{"compound": "PdHgCs2Cl6", "space_group": "#139", "method": "r²SCAN + spin-orbit coupling", "remark": "The undoped crystal's own electrons and holes change the coefficient by 10 μV/K or more up to 10¹⁸ per cm³ at 900 K, and the second set's often at heavier doping and lower temperature too. Those values hang on the gap, and on giving electrons and holes the same relaxation time. r2SCAN usually makes a gap too narrow. HSE06 gives these bands a gap of 2.15 eV", "undoped electrical conductivity over relaxation time along the a axis at 600 K [×10¹⁸ per Ω m s]": 0.00016, "undoped electrical conductivity over relaxation time along the a axis at 900 K [×10¹⁸ per Ω m s]": 0.011, "σcc/τ at zero doping and T = 600 K [×10¹⁸ per Ω m s]": 0.00051, "σcc/τ at zero doping and T = 900 K [×10¹⁸ per Ω m s]": 0.028}
{"compound": "RhInZnO4", "space_group": "#74", "method": "r²SCAN", "strongest infrared line wavenumber [cm⁻¹]": 448, "integrated intensity of the strongest infrared absorption band [km/mol]": 838, "total intensity of the IR-active modes [km/mol]": 3620, "maximum polar-mode LO frequency ωLO [cm⁻¹]": 640}